Calculated properties

| crystal | symmetry | case | observed | method | remark | result |
|---|---|---|---|---|---|---|
| GaNaSe2 | I4/mcm, No. 140 | - | - | GGA-PBEsol | - | density 4.629 g cm⁻³; ⟨d_NN⟩ 2.628 Å; a 7.525 Å; cell parameter along the c axis 6.352 Å; average distance from the Na site to its first coordination shell 3.193 Å |
| AuPd | Imm2, No. 44 | - | - | r2SCAN meta-GGA | - | density 15.52 g cm⁻³; ⟨d_NN⟩ 2.820 Å; a 4.015 Å; unit-cell edge length b 4.024 Å; cell parameter along the c axis 16.07 Å |
| Ag3Al2Cu3 | R-3m, No. 166 | - | - | GGA-PBE | - | density 7.866 g cm⁻³; ⟨d_NN⟩ 2.567 Å; a 4.341 Å; cell parameter along the c axis 22.05 Å; ⟨d⟩ from the Ag site to its 8 NNs 2.739 Å |
| Ag2SnHfO4 | Cm | - | - | rev-vdW-DF2 | - | density 9.014 g cm⁻³; ⟨d_NN⟩ 2.208 Å; a 5.256 Å; unit-cell edge length b 5.254 Å; cell parameter along the c axis 7.697 Å; cell angle beta (conventional cell) 90.03 ° |
| moncheite (PtTe2) | - | - | density 9.8 g/cm³ (CdI2 type, single crystal, slightly Pt-deficient, trace S, hydrostatic weighing), a = 4, c = 5.19 Å (hexagonal) | PBE+D3(BJ) | - | density 10.35 g cm⁻³; ⟨d_NN⟩ 2.705 Å; a 4.050 Å; cell parameter along the c axis 5.086 Å; ⟨d⟩ from the Te site to its 3 NNs 2.705 Å |
| Cl6CsGe2K | P4/mmm, No. 123 | - | - | GGA-PBEsol | - | density 3.154 g cm⁻³; ⟨d_NN⟩ 2.798 Å; a 5.178 Å; cell parameter along the c axis 10.41 Å; ⟨d⟩ from the Ge site to its 6 NNs 2.593 Å |
| MgP2Si | Pna21, No. 33 | - | MgP2Si (chalcopyrite, I-42d): density 2.296 g/cm³ (X-ray) | DFT-LDA | - | density 2.317 g cm⁻³; ⟨d_NN⟩ 2.300 Å; a 6.519 Å; unit-cell edge length b 7.988 Å; cell parameter along the c axis 6.295 Å; ⟨d⟩ from the P site to its 2 NNs 2.242 Å |
| zinc-blende MgSe | F-43m | - | MgSe (halite type, Fm-3m): density 4.27 g/cm³ | GGA-PBEsol | - | density 3.278 g cm⁻³; ⟨d_NN⟩ 2.571 Å; a 5.937 Å; ⟨d⟩ from the Mg site to its 4 NNs 2.571 Å |
| Fe2MnPt9 | P4/mmm, No. 123 | - | - | GGA-PBE | - | density 17.73 g cm⁻³; ⟨d_NN⟩ 2.754 Å; a 3.913 Å; cell parameter along the c axis 11.76 Å; ⟨d⟩ from the Pt site to its 12 NNs 2.768 Å |
| BCd3N3 | P4/mmm, No. 123 | - | - | GGA-PBEsol | - | density 7.024 g cm⁻³; ⟨d_NN⟩ 1.889 Å; a 3.298 Å; cell parameter along the c axis 8.480 Å; average distance from the Cd site to its first coordination shell 2.433 Å |
| As3Ga3PSb | Pm, No. 6 | - | - | GGA-PBEsol | - | density 5.357 g cm⁻³; ⟨d_NN⟩ 2.440 Å; a 6.743 Å; unit-cell edge length b 3.977 Å; cell parameter along the c axis 6.799 Å; cell angle beta (conventional cell) 94.18 ° |
| La3O9RuTi2 | P4/mmm, No. 123 | - | - | GGA-PBEsol | - | density 6.976 g cm⁻³; ⟨d_NN⟩ 2.085 Å; a 3.940 Å; cell parameter along the c axis 11.61 Å; ⟨d⟩ from the Ru site to its 6 NNs 1.974 Å |
| Cd2SeSnTe2 | P-3m1, No. 164 | - | - | r2SCAN meta-GGA | - | density 6.785 g cm⁻³; ⟨d_NN⟩ 2.991 Å; a 4.280 Å; cell parameter along the c axis 10.46 Å; ⟨d⟩ from the Cd site to its 6 NNs 2.977 Å |
| MoNb2N3 | C2/m | - | - | r2SCAN meta-GGA | - | density 8.401 g cm⁻³; ⟨d_NN⟩ 2.152 Å; a 14.04 Å; unit-cell edge length b 3.017 Å; cell parameter along the c axis 6.284 Å; cell angle beta (conventional cell) 105.9 ° |
| Mo3O5Se4 | Amm2 | - | - | rev-vdW-DF2 | - | density 4.482 g cm⁻³; ⟨d_NN⟩ 2.010 Å; a 3.228 Å; unit-cell edge length b 7.405 Å; cell parameter along the c axis 21.19 Å; average distance from the Mo site to its first coordination shell 1.845 Å |
| CNbSiTa | R3m, No. 160 | - | - | r2SCAN meta-GGA | - | density 9.227 g cm⁻³; ⟨d_NN⟩ 2.319 Å; a 3.169 Å; cell parameter along the c axis 19.49 Å; ⟨d⟩ from the Nb site to its 3 NNs 2.189 Å |
| ordered In0.5Al0.5Sb | R3m, No. 160 | - | - | GGA-PBE | - | density 4.816 g cm⁻³; ⟨d_NN⟩ 2.739 Å; a 4.545 Å; cell parameter along the c axis 22.28 Å; ⟨d⟩ from the In site to its 4 NNs 2.834 Å |
| fluorite-type CoSi2 | Fm-3m | -3% biaxial strain in the (001) plane | unstrained CoSi2 (fluorite, Fm-3m): density 4.94 g/cm³ (pycnometry) | r2SCAN meta-GGA | - | density 5.205 g cm⁻³; ⟨d_NN⟩ 2.287 Å; shortest bond length from Co to its first coordination sphere 2.287 Å; largest Co–ligand distance in the first coordination shell 2.287 Å; out-of-plane strain normal to (001) 4.082 % |
| BaO6SrTi2 | Fm-3m, No. 225 | - | - | GGA-PBEsol | doubtful: the cells may differ in a second way, such as a distortion that only some of them made, so their differences needn't come from the stated change | density 5.693 g cm⁻³; ⟨d_NN⟩ 2.129 Å |
| HgS2SeZn2 | P3m1, No. 156 | - | - | GGA-PBEsol | - | density 5.921 g cm⁻³; ⟨d_NN⟩ 2.387 Å; a 3.938 Å; cell parameter along the c axis 9.909 Å; ⟨d⟩ from the Zn site to its 4 NNs 2.377 Å |
| ordered TiS0.5Se1.5 | P3m1, No. 156 | - | - | PBE+D3(BJ) | - | density 5.070 g cm⁻³; ⟨d_NN⟩ 2.495 Å; a 3.447 Å; cell parameter along the c axis 11.61 Å; ⟨d⟩ from the Ti site to its 6 NNs 2.508 Å |
| YNbO4 | P-1 | - | YNbO4 (C2/c): density 5.52 g/cm³ | GGA-PBEsol | - | density 5.587 g cm⁻³; ⟨d_NN⟩ 1.981 Å; a 5.256 Å; unit-cell edge length b 7.421 Å; cell parameter along the c axis 7.558 Å; minimum distance from Nb to any other atom 1.895 Å |
| BaSrCdO3 | Imm2 | - | - | GGA-PBEsol | - | density 6.107 g cm⁻³; ⟨d_NN⟩ 2.299 Å; a 3.578 Å; unit-cell edge length b 4.309 Å; cell parameter along the c axis 13.60 Å; ⟨d⟩ from the Cd site to its 4 NNs 2.195 Å |
| Co | Fd-3m, No. 227 | - | Co (α, hcp, P63/mmc): density 8.9 g/cm³ (293 K) | GGA-PBEsol | - | density 8.947 g cm⁻³; ⟨d_NN⟩ 2.394 Å; a 6.403 Å; minimum distance from Co to any other atom 2.264 Å |